Crystal & Space group & Theory & Remark & Alloy formation enthalpy from the Pm-3m parent compounds SrTiO3 and SrHfO3 [meV per atom] \\
\hline
cubic TiHfSr2O6 & Fm-3m & GGA-PBEsol & doubtful: the cell and its end members may not have kept one structure & 3.910 \\